DFT results

DFT (r2SCAN) predicts that Mn5FeC3 (Cm) has a max. atomic moment of 2.55 μ_B, a spontaneous magnetization of 1.89 T, a spin polarization ratio at the Fermi energy (absolute value) of 35 % and an energy advantage of parallel spin alignment over the best alternative arrangement of 33 meV per magnetic atom. DFT (r2SCAN) predicts that K4CuF6 (I4/mmm, no. 139) (remark: the magnetic order is undecided) has a max. atomic moment of 0.76 μ_B, a spontaneous magnetization of 0.06 T, a spin polarization ratio at the Fermi energy (absolute value) of 100 % and an energy advantage of parallel spin alignment over the best alternative arrangement of 0.0 meV per magnetic atom. r2SCAN+rVV10 predicts that K5AgBi2 (R-3m, no. 166) has a formation energy from the elements of -0.45 eV/atom. DFT (r2SCAN) gives ScZrP (P-3m1, no. 164) a density ρ of 4.24 g cm⁻³, a cohesive energy of the solid of 5.26 eV/atom and a density of states at the Fermi energy of 0.68 per eV per atom. DFT (PBE) predicts that SmPt2Si2 (I4/mmm) has a formation energy from the elements of -1.03 eV/atom. r2SCAN+U predicts that La4Co4O11 (Pm, no. 6) has a mean atomic volume of 12.6 Å^3/atom. hybrid DFT (HSE06) predicts that CsTl4BrF4 (P4mm, no. 99) has a theoretical bandgap energy of 3.22 eV. r2SCAN+rVV10 predicts that La2GeI2 (Pmmn, no. 59) has a formation energy from the elements of -1.43 eV/atom. DFT (r2SCAN) predicts that Co2Pd2Cu (P41212, no. 92) has a max. atomic moment of 2.08 μ_B, a spontaneous magnetization of 0.79 T, a spin polarization ratio at the Fermi energy (absolute value) of 70 % and an energy advantage of parallel spin alignment over the best alternative arrangement of 115 meV per magnetic atom. DFT (r2SCAN) gives Co13Ni10B6 (Fm-3m, no. 225) a mean atomic volume of 9.6 Å^3/atom. DFT (PBE) gives PbAl2O4 (I-4) a formation energy from the elements of -2.41 eV/atom. DFT (r2SCAN) gives TlAgTe2 (P-4m2, no. 115) a density ρ of 6.68 g cm⁻³, a ΔE vs. competing phases of 35 meV atom⁻¹, a cohesive energy of the solid of 2.53 eV/atom and a density of states at the Fermi energy of 0.081 per eV per atom. DFT (r2SCAN) gives Zr5Sn3Sb (P63/mcm, no. 193) a density ρ of 7.69 g cm⁻³, a ΔE vs. competing phases of -7 meV atom⁻¹, a cohesive energy of the solid of 5.22 eV/atom and a density of states at the Fermi energy of 0.40 per eV per atom. G0W0 with the Bethe-Salpeter equation (from r2SCAN) predicts that NaAsF6 (Fm-3m) has a theoretical G0W0+BSE optical gap of 8.18 eV, a lowest direct exciton energy (G0W0+BSE) of 8.18 eV and a theoretical exciton binding energy included in the optical gap of 3.53 eV. Experimentally, CuCr2S4 (spinel, Fd-3m) has a saturation moment per atom of 0.71 μB (approximate value). DFT (PBE) predicts that CuCr2S4 (C2/m, no. 12) has a magnetization M of 0.00 μ_B/atom. r2SCAN with independent particles and HSE06's gap, where absorption reaches 1 per μm predicts that M-type LuTaO4 (C2/c, no. 15) (gap: HSE06, wavelength: 589, thickness: 500) (remark: by direct transitions alone, 0.27 eV above the indirect gap) has an optical absorption edge taken at α = 1 μm⁻¹ of 5.98 eV.